Calculated properties

At the r2SCAN, without spin-orbit coupling, over all directions level, chalcopyrite AgGaS2 (I-42d) shows an average electron effective mass of 0.19 m₀. According to HSE06 with spin-orbit coupling where it matters, over all directions, Sb₄Cl₁₃F₇ (P1) has an average electron effective mass of 0.83 m₀. At the r2SCAN, without spin-orbit coupling, over all directions level, PZT 25/75 (I4mm) shows an average electron effective mass of 1.21 m₀. According to r2SCAN, without spin-orbit coupling, over all directions, In₃Sb₅O₁₂ (I4̄3m) has an average electron effective mass of 1.11 m₀. At the r2SCAN level, Al₃InP₄ (P4̄3m) shows an average electron effective mass of 0.46 m₀. According to r2SCAN+rVV10, without spin-orbit coupling, over all directions, zinc-blende beryllium selenide (F4̄3m) has an average electron effective mass of 0.35 m₀. At the HSE06 with spin-orbit coupling where it matters, over all directions level, CuGeAsS (Pca2₁) (carriers: electrons) shows an average electron effective mass of 0.46 m₀. At the r2SCAN, without spin-orbit coupling, over all directions level, Ga₃CuP₂Se₂ (P4̄m2) shows an average electron effective mass of 0.14 m₀. At the r2SCAN, without spin-orbit coupling, over all directions level, wurtzite gallium(III) arsenide (P6₃mc) shows an average electron effective mass of 0.06 m₀. When GaAs (phase not stated) is measured, the electron mass is 0.066 m_e (at Γ). At the HSE06 with spin-orbit coupling where it matters, over all directions level, Bi₃SbO₇ (P1̄) shows an average electron effective mass of 0.99 m₀. According to r2SCAN+rVV10, without spin-orbit coupling, over all directions, InYTe₃ (Ama2) has an average electron effective mass of 0.37 m₀. At the r2SCAN+rVV10, without spin-orbit coupling, over all directions level, InLa₃Te₆ (P2₁2₁2) shows an average electron effective mass of 0.54 m₀. At the HSE06 with spin-orbit coupling where it matters level, InPrSr₂Se₅ (Cmc2₁) (remark: without spin-orbit coupling) shows an average electron effective mass of 0.26 m₀. According to r2SCAN+rVV10, without spin-orbit coupling, over all directions, β-hafnium molybdate has an average electron effective mass of 2.13 m₀. At the HSE06 with spin-orbit coupling where it matters, over all directions level, CdAg₂SiTe₄ (I4̄) (carriers: electrons) shows an average electron effective mass of 0.13 m₀. According to r2SCAN, without spin-orbit coupling, over all directions, InScTe₃ (Cmc2₁) has an average electron effective mass of 0.50 m₀. According to r2SCAN, without spin-orbit coupling, over all directions, TiW2O8 (C2/c) has an average electron effective mass of 1.81 m₀. At the r2SCAN, over all directions level, diindium pentatelluride (C2/c) shows an average electron effective mass of 0.65 m₀. According to r2SCAN+rVV10, without spin-orbit coupling, over all directions, Cd5Te4Se (I-4) has an average electron effective mass of 0.10 m₀. According to HSE06 with spin-orbit coupling where it matters, over all directions, ZnKSb (P6̄m2) has an average electron effective mass of 0.28 m₀. According to r2SCAN, SrBaNBr (R3m) has an average electron effective mass of 0.62 m₀. According to HSE06 with spin-orbit coupling where it matters, over all directions, Al2Si2O7 (C2/c) has an average electron effective mass of 0.44 m₀. According to HSE06 with spin-orbit coupling where it matters, over all directions, Au₂SrSiSe₄ (C222₁) (carriers: electrons) has an average electron effective mass of 0.30 m₀. At the r2SCAN, without spin-orbit coupling, over all directions level, IrSb₂ (P2₁/c) shows an average electron effective mass of 0.75 m₀. At the r2SCAN, over all directions level, WYN₃ (C2/c) shows an average electron effective mass of 1.83 m₀. According to r2SCAN, WBi₁₄O₂₄ (P1) has an average electron effective mass of 1.20 m₀. At the r2SCAN, without spin-orbit coupling, over all directions level, Al4CON2 (Pmn21) shows an average electron effective mass of 0.31 m₀. At the HSE06 with spin-orbit coupling where it matters, over all directions level, Ga₄GeSb₂Te (I4̄) (carriers: electrons) shows an average electron effective mass of 0.07 m₀. At the r2SCAN, without spin-orbit coupling, over all directions level, potassium tellurite (P3̄) shows an average electron effective mass of 1.25 m₀. At the HSE06 with spin-orbit coupling where it matters, over all directions level, FeBrCl (Cmc2₁) (carriers: electrons) (remark: without spin-orbit coupling) shows an average electron effective mass of 1.54 m₀. At the HSE06 with spin-orbit coupling where it matters level, AlZnAsSe (R3m) (carriers: electrons) shows an average electron effective mass of 0.15 m₀. At the HSE06 with spin-orbit coupling where it matters level, Sb₂Te₂S (R3̄m) shows an average electron effective mass of 0.19 m₀.